Computed values

low-density amorphous structure of InGaZnO4 at 5.24 grams per cubic centimetre, O atom (bonded to 1 In, 1 Ga and 1 Zn; 2.99 Å from the defect) at interstitial H (charge -1; as a hydroxyl; nearest metals Zn at 2.4 Å, Zn at 2.4 Å, Ga at 2.6 Å, In at 2.9 Å and In at 3.5 Å)
functional: DFT (r2SCAN)
remark: not checked against measurements; a learned potential made the glass; it may ionize in a larger cell; metals trap two of the electrons, and in HSE06 such forms are almost never as stable as charge +1; without the cell's charged background, about 0.2 eV higher per unit of positive charge; with the core hole its sign may differ
initial-state O 1s binding-energy shift (relative to its element's mean in the defect-free film): -0.41 eV
initial-state O 1s binding-energy shift (relative to the same atom without the defect): -0.35 eV